First-principles data

[r²SCAN] La8AgGa2 (space group P-1, no. 2), neutral point defect Ga_i, 33-atom cell, from the pure elements (remark: doubtful: a label or description may not fit the structure that was computed): formation enthalpy = -0.80 eV
[LDA] HfSeH2 (space group R3m, no. 160), neutral point defect V_H (site 2 of 2), 32-atom cell, from the pure elements (remark: doubtful: it includes the strain energy of another functional's geometry): formation enthalpy = 0.77 eV
[r²SCAN] MgPt2Zn2Ga2 (space group R-3m, no. 166), neutral point defect V_Ga, 28-atom cell, from the pure elements: formation enthalpy = 1.23 eV
[MS0] La2AuSb4 (space group P-4m2), neutral Sb-on-Au antisite, 28-atom cell, from the pure elements (remark: doubtful): formation enthalpy = 1.56 eV
[r²SCAN] Au2Ag7InSn2 (space group Amm2), neutral Ag vacancy (next to 8 Ag and 4 Au), 36-atom cell, from the pure elements: formation enthalpy = 0.86 eV
[r²SCAN] PdNi3In6 (space group P3m1, no. 156), neutral point defect C_i, 30-atom cell, from the pure elements (remark: doubtful): formation enthalpy = 3.53 eV
[SOGGA11] NbV2Ga2 (space group P4/mbm, no. 127), neutral vanadium on the niobium site, 30-atom cell, from the pure elements (remark: doubtful: it includes the strain energy of another functional's geometry): formation enthalpy = 0.04 eV
[MS-B86bl] ordered PtSe1.8Te0.2 (space group P3m1, no. 156), neutral point defect Se_Pt (site 3 of 5), 60-atom cell, from the pure elements (remark: doubtful: it includes the strain energy of another functional's geometry): formation enthalpy = 2.07 eV
[r²SCAN] MgCdZn3O5 (space group Cm), neutral Cd-on-Zn antisite (site 3 of 3), 30-atom cell, from the pure elements: formation enthalpy = 1.13 eV
[r²SCAN] ordered In0.125Al0.875P0.125As0.875 (space group Cm, no. 8), neutral point defect P_As (site 4 of 5), 32-atom cell, from the pure elements: formation enthalpy = -0.15 eV
[r²SCAN] CaLaAgSe3 (space group P2_1/m, no. 11), neutral point defect V_Ca, 24-atom cell, from the pure elements: formation enthalpy = 6.00 eV
[PET-OMat-S+D3(BJ) (machine-learned potential)] HfZrSe3Te (space group Pm), neutral Hf interstitial, 24-atom cell, from the pure elements: formation enthalpy = -1.09 eV
[GGA-PBEsol] Hf2MoPd (space group Fm-3m), neutral Pd-on-Mo antisite, 32-atom cell, from the pure elements (remark: doubtful): formation enthalpy = -0.84 eV
[MACE-MPA-0 (machine-learned potential)] Nb2Pd9Sb (space group P4/mmm, no. 123), neutral point defect C_i, 24-atom cell, from the pure elements: formation enthalpy = 1.40 eV
[r2SCAN+SOC] Y6ZnTe2 (space group P-62m, no. 189), neutral point defect V_Y (11-fold site), 27-atom cell, from the pure elements: formation enthalpy = 1.47 eV
[GGA-PBEsol] Mg2ScCu9 (space group C2/m), neutral Cu-on-Mg antisite, 36-atom cell, from the pure elements: formation enthalpy = 0.83 eV